C grain-boundary diffusion in the Σ = 11 (332)[1-10] symmetric tilt GB of FCC Cu / DFT-PBEsol (remark: the same calculation in r2SCAN missed its lab check) / energy of the substitutional C above the most stable state of C there 0.96 eV / energy of the interstitial C above the most stable state of C there 0.00 eV